Q: What does r²SCAN+D3(BJ) give for Mo2S2SeTe (space group P-6m2)?
A: The lattice constant a is 3.286 Å and the lattice constant c is 25.99 Å.

Task: estimate the N12-SX result for an ultrathin sheet of monoclinic TeO₃ (space group C2/m) (3-layer).
Answer: ionization energy 10.5 eV

Task: estimate the hybrid DFT (HSE06) result for Cu on the Ru site in cubic Nb₆RuIn (space group Pm3̄) (1 of 4 replaced).
Answer: substitution energy 2.1 eV

Q: What does DFT (r2SCAN) give for a neutral Hf vacancy in Hf2TiGe2 (space group P4/mbm) (30-atom cell)?
A: The density of states within about 0.4 eV of the Fermi level is 0.728 states/eV per atom.

Task: estimate the WC result for orthorhombic LaPtGa₂Ge (space group Fmm2) (remark: doubtful: it includes the strain energy of another functional's geometry).
Answer: energy of mixing from LaPtGa3 and LaPtGe3 in the I4mm structure -48.85 meV/atom

Q: What does DFT (r2SCAN) give for monoclinic Sc₄FeGa (space group C2/c)?
A: The lattice constant a is 7.845 Å, the lattice constant b is 11.55 Å, the lattice constant c is 5.644 Å, the density is 4.118 g/cm³, the mean distance to the nearest neighbour is 2.617 Å and the β of the conventional cell is 105.7 °.

Task: estimate the optB86b-vdW result for N on the O site (site 1 of 3) in monoclinic Mn₃TeO₈ (space group C2/m) (12.5% N doping) (remark: not the ground state).
Answer: density of states within about 0.4 eV of the Fermi level 0.331 states/eV per atom, spin polarisation near the Fermi level 22.81 %, net spin moment of the cell 9.249 μB and largest spin moment on one atom 3.207 μB

Q: What does TPSS give for the (11-20) surface of NaLiBe2As2 (space group P-3m1) (3.8 Å film)?
A: The electron affinity is 2.3 eV.

Task: estimate the DFT (PBEsol) result for MnNiAl2 (space group P4/mmm).
Answer: lattice constant a 2.781 Å, lattice constant c 6.297 Å, density 5.716 g/cm³, mean distance to the nearest neighbour 2.498 Å and mean distance from Mn to its 12 nearest neighbours 2.635 Å

Task: estimate the DFT (r2SCAN) result for the (110) surface of cubic FrAt (space group Pm3̄m) (9.9 Å slab).
Answer: electron affinity 1.9 eV

Q: What does DFT (r2SCAN) give for Ta2RuNiSn2 (space group I-42d)?
A: The volume is 19 Å³ per atom.

Q: What does DFT (r2SCAN) give for orthorhombic La₂AsSe (space group Pmmn)?
A: The density of states within about 0.4 eV of the Fermi level is 0.392 states/eV per atom.